{"formula": "TlFe2AuCl8", "sg": "P-1", "xc": "r²SCAN+U+rVV10", "hole effective mass at 20° from the normal to the ac plane [m0]": 7.7, "hole effective mass along a direction 8° from [101] [m0]": 14, "hole effective mass along a direction 25° from [10−1] [m0]": 28}
{"formula": "PaOBr", "sg": "P2/m", "xc": "r²SCAN+rVV10", "hole eff. mass (a direction) [m0]": 7.4, "hole eff. mass (b direction) [m0]": 12}
{"formula": "double perovskite Ca2CrMoO6", "xc": "r²SCAN+U", "hole eff. mass (b direction) [m0]": 1.8, "hole eff. mass (a direction) [m0]": 4.8}
{"formula": "KF5", "sg": "P-1", "xc": "r²SCAN", "hole eff. mass (b direction) [m0]": 0.73}
{"formula": "MgCo3FeO8", "sg": "C2/m", "xc": "r²SCAN+U", "hole eff. mass (b direction) [m0]": 0.97, "hole effective mass at 2 degrees from the crystallographic c direction [m0]": 5.6}
{"formula": "Ca2NbO4", "sg": "Pbam", "xc": "r²SCAN", "hole eff. mass (a direction) [m0]": 3.1}
{"formula": "CaCoO(AsO4)", "sg": "P2_12_12_1", "xc": "r²SCAN+U", "hole eff. mass (a direction) [m0]": 1.9, "mh* (∥ c) [m0]": 5.5, "hole eff. mass (b direction) [m0]": 11}
{"formula": "CoP2O7", "sg": "P2_1", "xc": "r²SCAN+U", "hole eff. mass (a direction) [m0]": 6.6, "hole eff. mass (b direction) [m0]": 22}
{"formula": "CsPoF6", "sg": "R-3m", "xc": "r²SCAN", "basal-plane hole effective mass [m0]": 31}
{"formula": "RbAgOsCl6", "sg": "P1", "xc": "r²SCAN+rVV10", "hole eff. mass (a direction) [m0]": 2.7, "hole effective mass at 4° from the normal to the ac plane [m0]": 35}
{"formula": "PuCl2F", "sg": "R3m", "xc": "r²SCAN+rVV10", "basal-plane hole effective mass [m0]": 17}
{"formula": "Rb2BiF6", "sg": "P21/c", "xc": "r²SCAN", "hole effective mass along a direction 2° from [101] [m0]": 13, "hole eff. mass (b direction) [m0]": 16, "hole effective mass along a direction 15° from [10−1] [m0]": 20}
{"formula": "Pb2UCl8", "sg": "C2/m", "xc": "r²SCAN+rVV10", "hole effective mass at 4 degrees from the crystallographic c direction [m0]": 21}
{"formula": "Co3Cr3Te2O16", "sg": "Cm", "xc": "r²SCAN+U", "hole eff. mass (b direction) [m0]": 1.2, "hole eff. mass (a direction) [m0]": 2.8}
{"formula": "GdNb2O6", "sg": "P-1", "xc": "r²SCAN", "hole effective mass at 4 degrees from the crystallographic c direction [m0]": 0.94, "hole eff. mass (27° from a) [m0]": 5.2, "hole effective mass at 13° from the normal to the ac plane [m0]": 14}